First-principles data

When Ge (P63/mmc, No. 194) (hexagonal-diamond structure, in tension along [10-10], other stresses relaxed) is calculated with r²SCAN, the d_min(Ge–Ge) at peak stress (neighbor pairs of the unstrained lattice) is 2.49 Å and the d_max(Ge–Ge) at peak stress over the neighbour pairs of the undeformed lattice is 2.83 Å.